Calculated properties

ordered Sn₀.₂₅Ge₀.₃₇₅Si₀.₃₇₅ (Cm, monoclinic), uniaxial [001] strain of -0.8%
functional: r²SCAN
volume: 24.4 A^3/atom